## tetragonal Cu1 Pd1 Sc2 (P4/mmm, tetragonal), (001) facet, terminated by Pd over Sc
DFT-r2SCAN results
electron work function: 4.34 eV

## monoclinic Mo2 S4 V1 (C2/m, monoclinic), (001) facet, terminated by a half layer of S over V
DFT-r2SCAN results
electron work function: 4.57 eV

## cubic Al1 Co2 Zr1 (Fm3̄m, cubic), (111) facet, terminated by Co over Al
DFT-r2SCAN results
electron work function: 3.78 eV

## rhombohedral O1 Zr4 (R3̄, rhombohedral), (0001) facet, terminated by 3 Zr over O, 3 Zr and O
DFT-r2SCAN results
electron work function: 4.27 eV

## orthorhombic La1 Ni1 (Cmcm, orthorhombic), (001) facet, terminated by La1 Ni1 over La1 Ni1
DFT-r2SCAN results
electron work function: 2.96 eV

## FeTi2(PO4)3 (R-3c), (10-11) surface, ending in half a plane of PO2 over O
DFT-r2SCAN results
electron work function: 5.80 eV

## L12 zirconium trialuminide, (111) facet, terminated by ZrAl₃ over ZrAl₃
DFT-r2SCAN results
electron work function: 4.39 eV
expt.: ZrAl3 (phase not stated): work function = 3.31 eV (1400 K, approximate)

## tetragonal In8 La2 Mg1 (P4/mmm, tetragonal), (113) facet, terminated by 2 In over LaIn
DFT-r2SCAN results
electron work function: 3.80 eV

## monoclinic Ir1 Lu1 O6 Sr2 (P2₁/c, monoclinic), (010) facet, terminated by O over O and Sr
DFT-r2SCAN results
electron work function: 4.78 eV

## tetragonal N3 Y1 Zr2 (I4/mmm, tetragonal), (110) facet, terminated by N3 Y1 Zr2 over N3 Y1 Zr2
DFT-r2SCAN results
electron work function: 1.80 eV

## tetragonal C2 Si1 V5 (I4/mcm, tetragonal), (001) facet, terminated by a half layer of Si over 2 V
DFT-r2SCAN results
electron work function: 4.76 eV

## triclinic Ga1 O5 V2 (P1̄, triclinic), (010) facet, terminated by 2 O over V₂O₂
DFT-r2SCAN results
electron work function: 4.49 eV

## monoclinic As4 Ba3 Zn2 (C2/m, monoclinic), (010) facet, terminated by As4 Ba3 Zn2 over As4 Ba3 Zn2
r2SCAN+rVV10 results
electron work function: 3.11 eV

## HfZr4TiSi4 (P4/m), (110) surface, ending in Zr over HfTi
DFT-r2SCAN results
electron work function: 3.93 eV

## trigonal Al2 Eu1 Ge2 (P3̄m1, trigonal), (0001) facet, terminated by a half layer of Eu over Ge
DFT-r2SCAN results
electron work function: 2.09 eV

## Ti4MoC4 (I4/m), (110) surface, ending in Mo over TiC
DFT-r2SCAN results
electron work function: 3.15 eV